Calculated properties

sX-LDA gives monoclinic Mg2Ge2PBiAs2 (space group C2) (remark: doubtful: it includes the strain energy of another functional's geometry) an excess enthalpy over a mechanical mixture of C2 Mg2Ge2PAs3 and C2 Mg2Ge2PBi3 of 19.15 meV atom⁻¹. MS2 gives monoclinic Mg2Ge2PBi2As (space group C2) (remark: doubtful: it includes the strain energy of another functional's geometry) an excess enthalpy over a mechanical mixture of C2 Mg2Ge2PAs3 and C2 Mg2Ge2PBi3 of 34.92 meV atom⁻¹.